Crystal, Symmetry, Functional, Result, experimental value
TlCs₂PI₆, Fm3̄m, DFT-r2SCAN, calculated band gap 0.78 eV, -
ScHS, P-6m2, HSEsol, net moment 0.00 μB/atom, -
AlZrPt₂, P6₃/mmc, DFT-PBE, density 12.10 g/cm³; energy above competing phases -68 meV/atom; cohesive energy 6.31 eV/atom; states at Fermi level 0.63 per eV per atom, -
FeCoCa₂O₆, P2₁/c, r2SCAN+U, density 4.54 g/cm³; states at Fermi level 0.019 per eV per atom, -
TiTl₂F₆, P3̄m1, DFT-HSE06, volume 17.3 Å³/atom, -
CuSr₃BaO₅, Cmcm, DFT-r2SCAN, calculated band gap 1.07 eV, -
Co₅Li₂O₈, C2/m, r2SCAN+U, net moment 0.00 μB/atom, -
Co3S8, R-3, DFT-r2SCAN, density 4.37 g/cm³; energy above competing phases 14 meV/atom; cohesive energy 3.80 eV/atom; states at Fermi level 0.18 per eV per atom, -
CdBaAs, Cmcm, DFT-r2SCAN, energy of formation -0.74 eV/atom, -
LiHS·H₂O, Cmc2₁, DFT-HSE06, calculated least direct gap 5.19 eV, -
Pd₃Tl₂S₄, Fddd, DFT-r2SCAN, net moment 0.00 μB/atom, -
cotunnite HfO₂, -, DFT-HSE06, calculated band gap 5.01 eV, "HfO2 (monoclinic, P21/c): band gap = 6.0 eV (approximate)"
Rb₂O₇Cl, Imm2, DFT-r2SCAN, volume 16.7 Å³/atom, -
GdRbSiS₄, P2₁, r2SCAN+rVV10, density 3.72 g/cm³; energy above competing phases -43 meV/atom; cohesive energy 4.83 eV/atom, "GdRbSiS4 (orthorhombic): density = 3.696 g/cm³ (single crystal, calculated from X-ray cell)"
BaLu2O4, Cmcm, DFT-HSE06, calculated least direct gap 4.44 eV, -
PdK₂S₂, Immm, HSE06+D3, volume 22.6 Å³/atom, -